crystal; case; functional; remark; result
amorphous SiO2 (4.1 F nm⁻²); ligand transfer F* + SiHCl(CH3)2 → Cl* + SiHF(CH3)2, which hands Cl to a top Si atom (originally bonded to 3 O and 1 F), lateral cell area of 1.45 nm²; transition-state theory on HSE06-D3(BJ)//r2SCAN+rVV10; "r2SCAN+rVV10 missed its lab check on barriers; one patch of a glass that a learned potential made"; "log10 of the rate of crossing the barrier in s⁻¹ (from the gas at 1 Torr, per free site, 150 °C) -16.4; log10 of the rate of crossing the barrier in s⁻¹ (from the gas at 1 Torr, per free site, 250 °C) -13.2; log10 of the rate of crossing the barrier in s⁻¹ (from the gas at 1 Torr, per free site, 350 °C) -11.0; log10 of the rate constant of crossing the barrier in s⁻¹ (from the adsorbed state, 150 °C) -10.3; log10 of the rate constant of crossing the barrier in s⁻¹ (from the adsorbed state, 250 °C) -6.1; log10 of the rate constant of crossing the barrier in s⁻¹ (from the adsorbed state, 350 °C) -3.2"
Cl-covered Si(110); "reaction GeH4(g) + Cl* → GeH3* + HCl(g) (exchange with a surface group; the two bonds swap partners) at a surface Si atom, 1.25 nm² cell"; transition-state theory on HSE06-D3(BJ)//r2SCAN+rVV10; "not checked against measurements; includes the strain of a crowded layer"; "log10 of the rate of crossing the barrier in s⁻¹ (from the gas at 1 Torr, per free site, 400 °C) -22.1; log10 of the rate of crossing the barrier in s⁻¹ (from the gas at 1 Torr, per free site, 600 °C) -16.4; log10 of the rate of crossing the barrier in s⁻¹ (from the gas at 1 Torr, per free site, 800 °C) -12.8; log10 of the rate of crossing the barrier in s⁻¹ (from the gas at 1 Torr, per free site, 1000 °C) -10.3; log10 of the rate constant of crossing the barrier in s⁻¹ (from the adsorbed state, 400 °C) -14.8"